Computed values

Task: estimate the r²SCAN result for SnGe3Pb8 [P3m1].
Answer: calculated density 7.595 g/cm³, average nearest-neighbor distance 2.815 Å, unit cell dimension a 4.657 Å, lattice constant c 23.21 Å and average nearest-neighbor distance at the 4-coordinate Pb site 2.896 Å